Calculated properties

r2SCAN+rVV10 run on silicon-rich hydrogenated amorphous silicon nitride (SiN:H) with 13% H (modelled as Si52N56H16), reaction Si-Si + NH3 → Si-NH2 + H-Si of one molecule with one Si-Si bond, at one 2.34 Å bond picked as typical, with the attacked Si bonded to 3 N and 1 Si, and the leaving Si to 2 N and 2 Si at angles of 98°, 118° and 121° to the bond, with the molecule beside it, before it reacts (remark: the glass is a bond-switching model; other bonds change too) finished: distance from the attacked Si to the leaving Si = 2.35 Å, distance from the attacked Si to the molecule's N = 4.10 Å, distance from the molecule's N to the transferred H = 1.03 Å, distance from the leaving Si to the transferred H = 3.18 Å
r2SCAN+rVV10 run on amorphous SiOₓ with x = 1.75 (modelled as Si40O70), reaction Si-Si + H2 → Si-H + H-Si of one molecule with one Si-Si bond, at one 2.33 Å bond picked for a low transition state and as typical, with the attacked Si bonded to 3 O and 1 Si, and the leaving Si to 2 O and 2 Si at angles of 103°, 113° and 114° to the bond, with the molecule beside it, before it reacts (remark: the glass is a bond-switching model) finished: distance from the attacked Si to the leaving Si = 2.34 Å, distance from the attacked Si to the molecule's attacking H = 4.25 Å, distance from the molecule's attacking H to the transferred H = 0.75 Å, distance from the leaving Si to the transferred H = 4.43 Å
r2SCAN+rVV10 run on amorphous SiC:H with a hydrogen content of 42 at.% (simulation cell Si40C44H60), reaction Si-Si + H2S → Si-SH + H-Si of one molecule with one Si-Si bond, at one 2.47 Å bond picked as typical, with the attacked Si bonded to 3 C and 1 Si, and the leaving Si to 3 C and 1 Si at angles of 101°, 110° and 119° to the bond, in the product (remark: the glass is a bond-switching model) finished: distance from the attacked Si to the leaving Si = 3.60 Å, distance from the attacked Si to the molecule's S = 2.14 Å, distance from the molecule's S to the transferred H = 2.20 Å, distance from the leaving Si to the transferred H = 1.47 Å